Relaxed structures from a DFT study of N on O's site next to N on O's site in HfSiO4 (I41/amd)

They can include metastable forms, forms that only their symmetry keeps from distorting, and reference structures, such as a clean host or a free molecule. Many lattices were held, and may come from another functional. Learned potentials proposed many of the starting structures, and made any amorphous part.

A supercell with the defect (30 Hf, 2 N, 118 O and 30 Si atoms, charge +1, net moment 1 μB), relaxed in HSE06:
180
Lattice="9.8718 3.2906 8.9562 3.2906 -9.8718 -8.9562 -3.2906 9.8718 -8.9562" pbc="T T T"
O -0.008 0.431 -16.774
Si -0.014 1.644 -15.685
O 1.211 -1.635 -15.26
O 1.197 1.642 -14.598
Hf 3.274 1.647 -14.192
O 3.29 -0.425 -13.768
O -0.032 3.734 -13.106
Si 3.278 -1.639 -12.686
Hf 0.002 1.657 -12.692
O 2.081 -4.934 -12.271
O 2.078 1.649 -12.283
O 4.508 1.642 -12.28
O 4.486 -1.653 -11.6
O 2.065 -1.637 -11.606
Si 3.295 -4.939 -11.193
Si 3.289 1.644 -11.199
Hf -0.006 4.945 -11.191
O -0.011 0.435 -10.782
O 6.578 0.407 -10.79
O 6.686 2.812 -10.833
O 0.003 2.864 -10.795
O 3.301 -6.157 -10.115
O 3.291 -3.728 -10.107
O 3.288 0.431 -10.118
O 3.294 2.859 -10.12
Hf 3.286 -8.238 -9.717
Hf 3.28 -1.647 -9.702
Si 6.609 1.624 -9.714
Si 0.002 1.654 -9.708
Hf 3.29 4.935 -9.704
O 1.208 -1.677 -9.288
O 5.355 -1.654 -9.279
O -1.206 4.919 -9.28
O 1.22 4.948 -9.29
O 5.376 4.904 -9.302
O 5.366 -4.95 -8.611
O 7.807 1.605 -8.617
O 1.219 1.666 -8.628
O 5.383 1.666 -8.645
O -1.209 8.267 -8.623
Hf 3.301 -4.933 -8.215
Si 6.56 -1.649 -8.183
Hf 3.299 1.651 -8.219
Si 6.583 4.908 -8.217
Si 0.009 4.95 -8.208
O 3.27 -7.009 -7.802
O 3.294 -2.857 -7.802
O 3.294 -0.428 -7.804
O 3.294 3.727 -7.798
O 3.314 6.156 -7.799
O 6.561 -2.864 -7.107
O 6.553 -0.433 -7.107
O 0.014 3.74 -7.124
O 6.589 3.718 -7.116
O 6.575 6.132 -7.13
O -0.004 6.163 -7.128
Hf 6.572 -4.938 -6.706
Si 3.304 -1.642 -6.724
Hf 6.582 1.639 -6.721
Hf 0 1.69 -6.739
Si 3.301 4.942 -6.718
Hf 0 8.236 -6.714
O 2.028 -4.872 -6.303
O 4.472 -4.937 -6.307
O 2.073 1.641 -6.308
O 4.505 1.657 -6.319
O 8.656 1.654 -6.301
O 2.082 8.211 -6.311
O 4.515 8.271 -6.318
O 8.656 -1.656 -5.617
O 2.085 -1.641 -5.649
O 4.509 -1.644 -5.634
O 2.088 4.947 -5.636
O 4.519 4.952 -5.637
O 8.642 4.951 -5.645
Si 3.254 -4.92 -5.227
Hf 6.583 -1.643 -5.211
Si 3.294 1.655 -5.233
Si 9.869 1.652 -5.22
Hf 6.579 4.941 -5.211
Hf 0.009 4.956 -5.22
Si 3.295 8.215 -5.232
O 6.553 7.308 -4.862
O 6.569 -6.153 -4.815
O 6.577 -3.726 -4.807
O -0.035 0.475 -4.81
O 6.582 0.452 -4.815
O 0.01 2.886 -4.818
O 6.578 2.89 -4.805
O -0.007 7.022 -4.812
O 3.297 2.87 -4.152
O 3.263 -3.712 -4.138
O 9.871 -3.74 -4.147
O 3.306 0.443 -4.15
O 9.872 0.435 -4.144
O 9.86 2.868 -4.142
O 3.302 7.006 -4.147
O 3.268 9.421 -4.145
Si 6.575 -4.941 -3.73
Hf 9.879 -1.652 -3.737
Hf 3.329 -1.629 -3.731
Si 0 1.688 -3.728
Si 6.581 1.663 -3.732
Hf 3.287 4.939 -3.728
Si 6.483 8.29 -3.585
O 1.307 -1.553 -3.286
O 5.387 -1.644 -3.322
O 7.806 -1.642 -3.314
O 1.216 4.943 -3.321
O 5.38 4.996 -3.327
O 7.783 4.996 -3.34
O 7.795 -4.955 -2.654
O 1.215 1.649 -2.655
O 5.369 1.656 -2.652
O 7.794 1.653 -2.652
O 5.361 -4.936 -2.65
O 7.771 8.256 -2.621
O 5.319 8.065 -2.507
Hf 9.873 -4.953 -2.253
Si 6.595 -1.646 -2.235
Hf 3.296 1.646 -2.244
Hf 9.865 1.646 -2.244
Si 6.587 4.954 -2.234
Hf 3.252 8.202 -2.204
O 3.299 -2.852 -1.818
O 9.872 -2.877 -1.849
O 3.34 -0.418 -1.821
O 9.874 -0.438 -1.845
O 3.301 3.72 -1.829
O 3.262 6.138 -1.815
O 6.586 -2.862 -1.159
O 6.58 -0.433 -1.155
O 6.587 3.72 -1.179
O 6.611 6.134 -1.119
O 6.713 10.256 -1.077
Si 9.873 -1.659 -0.787
Hf 6.571 1.645 -0.754
Si 3.301 -1.633 -0.744
Si 3.289 4.925 -0.738
Hf 6.575 8.19 -0.662
O 11.085 -4.947 -0.34
O 2.068 1.633 -0.34
O 8.651 1.61 -0.33
O 4.498 1.653 -0.336
O 4.494 8.235 -0.277
O 8.66 -1.663 0.302
O 11.08 -1.669 0.306
O 4.507 -1.648 0.344
O 4.503 4.939 0.341
O 8.665 4.951 0.337
Hf 6.564 -1.64 0.741
Si 3.282 1.646 0.742
Si 9.866 1.62 0.741
Hf 6.581 4.923 0.749
Hf 6.587 11.505 0.768
O 6.564 2.858 1.136
O 6.572 0.433 1.156
O 6.582 7.002 1.19
O 6.581 9.432 1.202
O 3.291 0.437 1.829
O 3.276 2.858 1.826
O 9.872 2.878 1.778
O 9.874 0.422 1.871
Hf 9.856 -1.695 2.115
Si 6.569 1.654 2.226
Si 6.582 8.216 2.27
O 7.797 4.931 2.643
O 5.365 4.913 2.655
O 5.36 1.637 3.318
O 7.782 1.704 3.301
O 7.801 8.216 3.339
Hf 9.902 1.791 3.639
Si 6.585 4.92 3.728
N 9.388 0.046 4.773
O 6.605 3.703 4.811
Hf 6.547 1.612 5.191
N 8.856 1.081 5.497
O 8.658 4.96 6.304
Si 9.996 1.545 6.755
O 9.788 2.815 7.738
